Simulation summary

PBE0-D3(BJ) predicts that the gas-phase reaction TeHCl → TeCl + H (remark: spin-orbit coupling is treated only roughly) has a bond strength as the dissociation enthalpy at T = 298 K of 247.0 kJ mol⁻¹ and a ΔS(298 K, 1 bar) for the reaction of 95 J/(mol K).

RPBE//rev-vdW-DF2 predicts that Al(CH3CH(CH2)CH3)F2 adsorbed on Al/Co-terminated CoAl(110) (remark: the same calculation in rev-vdW-DF2 missed its lab check) has an adsorption energy (negative values indicate binding) of -0.73 eV and an energy of formation from Al(s), CH4(g), HF(g) and H2(g) of -0.13 eV.

HSE06 hybrid DFT predicts that F on O's site next to N on O's site in HfO2 in Pca21 (in its lowest form at each charge) (remark: not checked against measurements) has a defect relaxation volume for q = 0 of 2.3 Å³, a rate of change of formation energy with (001) in-plane biaxial tensile strain at charge 0 of -25 meV/% and a strain derivative of the defect formation energy under uniaxial tension along [100], charge state 0 of 1 meV/%.

RPBE//rev-vdW-DF2 predicts that the reaction Ni(PF3)* → Ni* + PF3* on Ni-terminated δ-Ni2Si(100) (axes b < a < c) (remark: this method puts whole depositions too far uphill) has a reaction energy for separately adsorbed reactants and products of 0.00 eV.

ωB97M-V without VV10//ωB97X-D3(BJ) predicts that gaseous SF3 (name: sulfur trifluoride) (remark: not checked against measurements) has a static isotropic electronic polarizability α_iso of 4.08 Å³.

HSE06 ΔSCF on r2SCAN+rVV10 geometries predicts that a Zr atom (in C8H25N4Zr; bonded to 4 N, and to O of the surface) of reacted Zr(NMe2)4 (turned into C8H25N4Zr (with H from the slab, on O)) on (OH + H)/Si(100)-(2×1) (one pair per dimer, all OH on one side of the row) (adsorbed at a surface density of 0.85 × 10¹⁴ per cm²) (remark: not checked against measurements; other products may be lower; less sure, as electrons probably drifted into a level that the hole pulls down; less sure for a transition metal in a compound) has a core-level Zr 3d5/2 binding-energy shift (relative to Zr bonded to 4 N in gaseous Zr(NMe2)4) of -0.10 eV.

HSE06 on r2SCAN+rVV10 geometries predicts that the P21/c monoclinic phase of ZrO2 with Sn dopants occupying 6.25% of cation sites (relaxed lattice parameters and positions (zero stress), one Zr30Sn2O64 SQS, no configurational averaging) (remark: not checked against measurements) has a calculated bandgap energy (counting any defect levels) of 5.05 eV.

r2SCAN meta-GGA predicts that an O atom (bonded to 1 Ga and 2 Zn; 3.39 Å from the defect) at an O vacancy holding two H (charge 0; as two H on metals; the missing O was bonded to 3 Ga; nearest metals Ga at 1.6 Å, Ga at 2.1 Å, Ga at 2.8 Å, Ga at 2.9 Å and Zn at 3.3 Å) in amorphous InGaZnO4 generated with a cooling rate of 3 K/ps (remark: such values missed their lab check; a learned potential made the glass; includes a lasting rearrangement of the glass) has an electric quadrupole coupling constant C_Q of the O-17 nucleus of -4.41 MHz and a quadrupolar asymmetry of 0.76.

LAK on r2SCAN geometries predicts that an In atom (bonded to 5 O at 2.06 to 2.19 Å) in amorphous In-Ga-Zn-O (In:Ga:Zn = 4:2:3) (sample 6, generated by quenching, no defect introduced) (remark: such values missed their lab check, which had only other elements; a learned potential made the glass) has a nuclear quadrupole interaction constant C_Q(¹¹⁵In) of 165 MHz.

B2GP-PLYP-D3(BJ)//ωB97X-D3(BJ) predicts that the gas-phase dissociative ionization e⁻ + BCl2(OPh) → BCl(OPh) + Cl⁺ + 2 e⁻ (remark: not checked against measurements) has a 0 K thermochemical limit for the reaction of 17.97 eV.

HSE06 hybrid DFT predicts that Ti on Sb's site in rhombohedral Sb2Te3 in R-3m has a nearest-neighbor Ti-Te distance (charge state 0) of 2.86 Å and a Ti dopant offset from the lattice site at q = 0 of 0.23 Å.

RPBE + harmonic transition-state theory on rescaled rev-vdW-DF2 geometries and vibrations predicts that inward diffusion of B at the Ta(110) surface (1.6 B atoms/nm², from its most stable site up to 2.15 Å deep to that 2.15 to 4.3 Å deep) (remark: not checked against measurements) has a log₁₀(k/s⁻¹) at 200 °C of -3.0, a log₁₀(k/s⁻¹) at 300 °C of -0.2 and a log₁₀(k/s⁻¹) at 400 °C of 1.8.

r2SCAN+rVV10 gives Nb on B's site in h-BN in P63/mmc (remark: the spin is unsure) a local magnetic moment on the Nb atom in charge state 0, within its PAW sphere of 1.20 μ_B and a local magnetic moment on the Nb atom in charge state -1, within its PAW sphere of 0.58 μ_B.

RPBE on rescaled r2SCAN geometries predicts that a free-standing 1.28 nm thick (0001) film of WC in P-6m2 (9 atomic layers, both faces W-terminated, 300 K, current along [11-20]) (remark: not checked against measurements) has a ballistic-limit G/W (chemical potential shift Δμ = -0.2 eV) of 7.62 G₀/nm, a ballistic-limit G/W (chemical potential shift Δμ = -0.1 eV) of 7.27 G₀/nm, a ballistic-limit G/W (chemical potential shift Δμ = +0.1 eV) of 6.18 G₀/nm and a ballistic-limit G/W (chemical potential shift Δμ = +0.2 eV) of 5.84 G₀/nm.

r2SCAN meta-GGA gives the β polymorph of Ga2O3 (C2/m) with 6.3×10²⁰ tungsten atoms per cm³ in place of 1.67% of its gallium atoms (periodic array of neutral dopants, site beside 6 O, at the undoped r2SCAN lattice, site symmetry m) (remark: the same calculation in HSE06 missed its lab check; dopant states pin the Fermi level, so the carrier count is an estimate) a relative SOC correction to m_opt for the undoped host with rigid bands at the same electron concentration n of 0.0 %.

RPBE//r2SCAN+rVV10 predicts that the etch step (*CH2)2(*O)SiF + H(g) → (*CH2)(*O)SiHF + *CH2• (H• breaking the Si-C back bond, from the Si side; CH2 in place of two of the site's O neighbours) on hydroxylated α-cristobalite SiO2(101) with 4.9 single silanols per nm² (lateral cell area of 1.63 nm²) (remark: not checked against measurements) has an adsorption energy before reaction (negative if bound) of 0.07 eV and a reaction energy with the separated reactants as the zero of energy of 0.46 eV.

r2SCAN + Landauer transport predicts that the Σ11 (554)/(-1-18)[1-10] asymmetric tilt grain boundary in fcc Al (remark: this method missed its lab check) has a specific resistance of 0.390 fΩ m², an average electron reflection coefficient, incident from the (554) grain of 34.3 %, an average electron reflection coefficient, incident from the (-1-18) grain of 37.2 % and a Landauer conductance per unit area of 0.9163 ×10¹⁵ S/m².

ωB97M-V/SMD//B3LYP-D4 with 12 explicit outer waters gives [Zr(H3SiO4)(OH)4(H2O)]⁻(aq) (octahedral, singlet, ligand bound by 1 O, protonated at O ×3; ligand, in any protonation state: silicate) a total IAO charge on the outer water molecules of -0.12 e.

PBEsol ΔSCF on r2SCAN+rVV10 geometries gives an F atom (bonded to H, and to Al of the surface; donating an H bond to O) of intact adsorbed HF on bare a-Al2O3 (adsorbed at a surface density of 0.90 × 10¹⁴ per cm²) (remark: not checked against measurements; one small patch, and a learned potential made the glass; at best metastable, as a reacted form is lower) a F 1s binding energy shift relative to F bonded to H in gas-phase HF of -1.86 eV.

r2SCAN ΔSCF predicts that a F vacancy defect in fluorite CaF2 (charge +1, atom: Ca with 7 F at 2.25 to 2.31 Å, 2.5 Å from the defect) (remark: such values missed their lab check, which had only other elements) has a Ca 2p core-level binding energy shift from the defect-free crystal of 0.42 eV, an initial-state contribution to the Ca 2p core-level shift relative to the perfect crystal of 0.42 eV and a ΔE_B(Ca 2p) due to final-state effects (vs. the pristine host) of 0.00 eV.

transition-state theory on HSE06-D3(BJ)//r2SCAN+rVV10 gives the etch step (*N)2SiF2 + HF(g) → (*N)SiF3 + *NH (HF breaking the Si-N back bond; once the site has reacted with 1 HF) on NH2/NH-terminated a-Si3N4 (4.3 NH2 nm⁻², 4.3 NH nm⁻²) (fourfold-coordinated Si, initially 1.59/1.61 Å from its F neighbors and 1.73/1.75 Å from its N neighbors, 1.73 Å bond dissociates, 1.16 nm² simulation cell) (remark: r2SCAN+rVV10 missed its lab check on barriers; its edge-sharing tetrahedra may be unusually reactive; one patch of a glass that a learned potential made; one site of one small amorphous model; the surface is metastable, as it has a lower form) a log10(r/s⁻¹) for barrier crossing per vacant site from the gas at 1 Torr and 25 °C of -13.3, a log10(r/s⁻¹) for barrier crossing per vacant site from the gas at 1 Torr and 250 °C of -6.5, a log10(r/s⁻¹) for barrier crossing per vacant site from the gas at 1 Torr and 600 °C of -2.9, a log10 of the forward rate constant (s⁻¹) at 25 °C, starting from the adsorbed reactant of -9.3, a log10 of the forward rate constant (s⁻¹) at 250 °C, starting from the adsorbed reactant of 0.0 and a log10 of the forward rate constant (s⁻¹) at 600 °C, starting from the adsorbed reactant of 4.9.

r2SCAN+rVV10 predicts that the reaction MoO2Cl2 → MoO2Cl* + Cl* at a full inhibitor layer of 3-hexyne (bound by hexyne → C6H9* + ½ H2; 2.7 per nm²) on bare Cu(111) (1.48 nm² cell) (remark: not checked against measurements) has a transition-state energy referenced to the reactants at infinite separation of -1.62 eV, a transition-state destabilization by the inhibitor (positive if raised), inhibited minus uninhibited surface at their respective best sites of -0.25 eV and a ΔE_rxn (separated reactants → adsorbed products) of -1.62 eV.

PBE0-D3(BJ) gives gaseous MoHCl3(thf)2 (thf: tetrahydrofuran) a Mo-H bond length (central atom to ligand) of 1.675 Å, a d_min(Mo-Cl), central atom to ligand of 2.297 Å, a longest Mo-Cl bond length, centre to ligand of 2.325 Å, a d_min(Mo-O), central atom to ligand of 2.259 Å, a longest Mo-O bond length, centre to ligand of 2.271 Å and a partial charge on the central Mo from IAO population analysis of 1.13 e.

rev-vdW-DF2 gives the band of the O-H stretch of OH bonded to three Mg (6 modes per cell) at the reacting site before the step O-H* + HfCl4 → O-HfCl3* + HCl on hydroxylated MgO(111), with 13.1 bridging OH per nm² (0.9 nm² cell) a mean length of the bonds involved in the stretch of 0.964 Å.

HSE06 + transition-state theory with r2SCAN prefactors gives hydrogen interstitial defect in a-In-Ga-O, In/Ga = 1/5 (180-atom supercell, sample 7) (remark: a learned potential made the glass; the activation energy is too high, to judge by measurements) a log10 of the defect diffusion coefficient in cm²/s for charge state +1 at 100 °C of -18.7, a log10 of the defect diffusion coefficient in cm²/s for charge state +1 at 200 °C of -14.9, a log10 of the defect diffusion coefficient in cm²/s for charge state +1 at 300 °C of -12.5 and a log10 of the defect diffusion coefficient in cm²/s for charge state +1 at 400 °C of -10.8.

DFT-LDA gives Ba-substituted polar orthorhombic ZrO2 with Ba on 3.12% of cation sites and 1.56% of the O sites vacant to compensate it (uniform cation-plane-crossing switching path through Pbcm (oxygen crosses), (111) film, ε_biax = +1%, one quasirandom Zr31BaO63 cell) (remark: the same calculation in r2SCAN+rVV10 missed its lab check; real films switch at far lower fields) an intrinsic coercive field for forward switching, from the steepest slope of the energy path of 17.4 MV/cm and an intrinsic coercive field from the maximum slope of the switching path, backward of 15.7 MV/cm.

r2SCAN+rVV10 gives Ba-substituted polar orthorhombic HfO2 with Ba on 3.12% of cation sites and 1.56% of the O sites vacant to compensate it ((001) film, +2% biaxial strain, one Hf31BaO63 SQS) (remark: not checked against measurements) a cell length a of 5.358 Å, a b lattice parameter of 5.119 Å and a lattice constant c of 5.015 Å.

LC-ωPBE-D3(BJ)/SMD//B3LYP-D4 predicts that hydrolytic cleavage of the silicon–germanium bond of the SiGe model compound SiH2(GeH3)-GeH3 by H3O⁺ in aqueous acid (reactants plus 3 explicit H2O, etchant conc. 1 M, direct non-adduct route) (remark: this method missed its lab check; probably too high, as the hydronium must stay beside the bond) has a G_rel of the reactant complex (RC) at 25 °C, with the infinitely separated reactants set to zero of 34.0 kJ mol⁻¹, a G_rel of the TS (Si–O formation + Si–Ge scission + 2 H transfers, 25 °C, zero at isolated reactants) of 177.4 kJ mol⁻¹ and a relative Gibbs energy of the post-reaction complex (25 °C, separated reactants as zero) of 0.3 kJ mol⁻¹.

rev-vdW-DF2 gives an adlayer of NO on W(110) (1.14 nm² cell) (remark: at best metastable in rev-vdW-DF2) a φ (coverage 17.6 nm⁻²) of 6.82 eV and a Bader net charge per adsorbed species (mean) at 17.6/nm² of -0.57 e.

r2SCAN meta-GGA predicts that Si at the (10-12)[1-210] symmetric tilt grain boundary in hcp Ru (one solute atom per 0.69 nm²) (remark: only its sign was checked against measurements) has a Rice-Wang change in cleavage work per impurity atom (negative when embrittling), impurity left in place on cleavage of 0.05 eV and a work of separation with solute minus that without, per area (solute not moved to another surface site after cleavage) of 0.01 J m-2.

optB88-vdW//PBE0-D3(BJ) predicts that the gas-phase reaction TiCl3 → TiCl2 + Cl has a reaction enthalpy at 298 K of 461.8 kJ mol⁻¹.

ωB97M-V/SMD//B3LYP-D4 with 12 explicit outer waters plus a DLPNO-CCSD(T) correction found without them gives the aqueous equilibrium C10H9N2⁺ ⇌ C10H8N2 + H⁺ (ligand, in any protonation state: 2,2′-bipyridine) (remark: the method's mean absolute error on like measurements is 1.0 log units; a structure keeps a stray imaginary mode) a pK_a at 25 °C of 4.0.